DFT results

monoclinic Ca₃Mn₆SI₁₇ (space group Cm)
functional: r2SCAN+rVV10
maximum site-projected spin moment: 4.635 μ_B

rhombohedral CrWN₂ (space group R3m), (112̄0) face, 8.5 Å thick film
functional: DFT (PBEsol)
remark: not the ground state; doubtful
work function φ: 4.53 eV